| crystal | symmetry | system | method | remark | result |
|---|---|---|---|---|---|
| ordered Sn0.25Ge0.75O2 | C2 | - | DFT-HSE06 | - | computed largest spacing between adjacent energy levels near the Fermi level 4.630 eV; computed E_LUMO − E_HOMO 4.630 eV |
| TiW3 | R-3m | - | v2-sregTM | - | mean density of states in a window of roughly ±0.2 eV centred on EF 0.890 states/eV per atom; avg. Fermi velocity vF 4.598 10⁵ m/s |
| CuZn3Ga (010) surface | Cmcm | thickness t = 11.5 Å | DFT-r2SCAN | - | work function 4.15 eV |
| ordered Mg0.25Zn0.75O | I4/mmm | V_O^{0} defect (next to 2 Mg and 4 Zn), simulation box of 40 atoms | DFT-r2SCAN | - | mean outward displacement of first-shell atoms from the defect site -0.055 angstrom; largest displacement of a host atom 0.134 angstrom |
| ordered Hf0.75Ti0.25S1.25Se0.75 | - | free-standing 2D crystal | DFT-PBEsol | - | electron affinity (EA) 5.36 eV |
| Cs2KCdF6 | C2/m | K_Cs^{0} defect, simulation box of 30 atoms | DFT-r2SCAN | - | mean density of states in a window of roughly ±0.4 eV centred on EF 0.558 states/eV per atom |
| CoNiCu3Al5 (110) surface | P4mm | thickness t = 4.1 Å | DFT-r2SCAN | - | average nearest-neighbor distance ⟨dNN⟩ 2.489 angstrom; separation of the film's two opposite outermost atomic planes 2.175 angstrom; minimum interatomic distance 2.423 angstrom |
| SbSeCl | P2_1/m | free-standing 2D crystal, 2L | HSE06+D3(BJ) | - | computed direct band gap 1.828 eV; mh* (harmonic average over directions) 1.264 m_e |
| Ta6Ru5Rh | C2/m | - | DFT-PBEsol | - | B0 271 GPa |
| Sc2Ir2O7 | Fd-3m | vanadium replacing Ir, 1 in every 8 substituted | DFT-PBEsol | - | mean density of states in a window of roughly ±0.4 eV centred on EF 0.481 states/eV per atom; electron spin polarization in an energy window around EF -3.63 %; total magnetization of the cell 1.208 μ_B; largest atomic spin magnetic moment 0.267 μ_B |
| Cs3AgF4 | Immm | (100) surface, 10.1 Å film | DFT-r2SCAN | - | surface energy σ 0.35 J/m² |
| Hf2VSnSe8 | P2/m | free-standing 2D crystal, number of layers: 1 | r2SCAN+rVV10 | not the ground state; doubtful: it includes the strain energy of another functional's geometry | E_form -0.96 eV per atom |
| TiBi | P4/nmm | free-standing 2D crystal, number of layers: 1 | r2SCAN+D3(BJ) | - | cleavage energy Ecl 0.55 J/m² |
| MgZr3N | Pm-3m | V_N^{0} defect, simulation box of 35 atoms | DFT-r2SCAN | - | mean outward displacement of first-shell atoms from the defect site -0.009 angstrom; largest displacement of a host atom 0.031 angstrom |
| BaNi2Ga2 | Cmcm | - | DFT-r2SCAN | - | lattice parameter a 6.757 angstrom; b 5.680 angstrom; length of lattice vector c 11.04 angstrom |
| ZrFeP | Pnma | - | DFT-HSE06 | - | average volume per atom 13.6 Å³ per atom |